[r2SCAN+rVV10] TlPuBr₅ (space group C2/c, No. 15): theoretical direct gap Eg^dir = 0.68 eV, theoretical band-gap energy (incl. SOC) = 0.65 eV
[r2SCAN] Sc₈PdZn₂ (space group C2/m, No. 12): Pd magnetic moment = 0.05 Bohr magnetons